1. cubic tetracalcium trialuminate (I-43m, #217), (100) surface plane: r²SCAN E_surf 1.68 J/m²
2. cubic Al2Fe6B (Fm-3m, #225), (110) surface plane: r²SCAN workfunction 4.41 eV
3. rhombohedral ordered Hg0.2Cd0.8Te (R3m, #160): G₀W₀@r²SCAN (with r²SCAN's spin-orbit coupling added) minimum vertical band gap from one-shot GW with spin-orbit coupling 0.86 eV, theoretical difference between the direct and fundamental band gaps (G0W0+SOC) 0.00 eV
4. double perovskite NbLa2LiO6, (010) surface plane: r²SCAN E_surf 0.96 J/m²
5. orthorhombic SbTeBr (Pnma, #62): diffusion Monte Carlo on cohesion (with LDA's fixed nodes) atomisation energy per atom calculated with diffusion QMC 2.512 eV per atom
6. rhombohedral Cu3Ni6Co2 (R-3m, #166): r²SCAN mean atomic volume 10.8 Å^3/atom
7. rhombohedral yttrium oxyfluoride: an optimally tuned hybrid (PBE-based, with a spin-orbit correction) offset of the lowest direct gap above the band gap, calculated with the optimally tuned hybrid 0.00 eV
8. rhombohedral BiYO3 (R3c, #161): HSE magnetic moment 0.00 μB/atom
9. orthorhombic AlFe3Mn2 (Cmmm, #65): r²SCAN modulus of rigidity (G) 76 GPa, E 190 GPa
10. tetragonal InCd2AgSe4 (I-42m, #121): HSE theoretical minimum direct band gap 1.19 eV, theoretical band gap including spin-orbit coupling 1.11 eV
11. Mn5Si3-type pentaniobium trisilicide: r²SCAN heat of formation -0.63 eV per atom; vs experiment: Nb5Si3 (I4/mcm): formation enthalpy = -486 kJ/mol (298 K)
12. tetragonal Ga2MgSiN4 (I-42m, #121), (110) surface plane: r²SCAN E_surf 2.15 J/m²
13. cubic PtNa2H6 (Fm-3m, #225): AFQMC on the volume (with the RPA's size correction and r²SCAN's curve) AFQMC bulk modulus 37 GPa, equilibrium volume V_0 from auxiliary-field QMC 10.57 Å^3/atom
14. A15 V3Sb (Pm-3n): PBEsol+DMFT at 600 K with a fixed double counting smaller of the magnetic-ion shares of the valence and conduction band edge states in DMFT, taken as 0 when no gap exists or a wide band sets it 0.00 %
15. Zr3Mn4Ge4 (Immm): r²SCAN heat of formation -0.57 eV per atom
16. tetragonal Al2Co3Fe (P4/mmm, #123): r²SCAN heat of formation -0.42 eV per atom